Computed values

| Formula | Symmetry | Case | Functional | Remark | Result |
|---|---|---|---|---|---|
| BaAg2Bi2 | P4/nmm | (100) surface, 7.4 Å film | HSE06 | - | calculated band-gap energy 0.00 eV |
| Sc2Ge3Te6 | Cm | As substituting for Te (site 3 of 6), 1 in 18 | r²SCAN | - | electronic DOS in a window of about ±0.4 eV centered on the Fermi energy 0.165 states/eV per atom |
| tetragonal Al<sub>3</sub>PtFe<sub>2</sub> | P4/mmm | (101)-oriented surface, 11.0 Å thick | SOGGA | doubtful: it includes the strain energy of another functional's geometry | specific surface energy 2.55 J m-2 |
| monoclinic CoNbHfSi<sub>2</sub> | C2/m | Si-site Zn (next to 3 Co, 4 Hf, 1 Nb and 1 Si), site fraction 1/12 | HSE06 | - | electronic DOS in a window of about ±0.4 eV centered on the Fermi energy 0.396 states/eV per atom |